First-principles data

compound & space group & theory & remark & alloy formation enthalpy from the Pmmm parent compounds Zr2Rh3Ni3 and Zr2Co3Ni3 [meV atom⁻¹] \\
\hline
Zr4Co3Rh3Ni6 & No. 69 & r²SCAN & doubtful: it includes the strain energy of another functional's geometry & 3.634 \\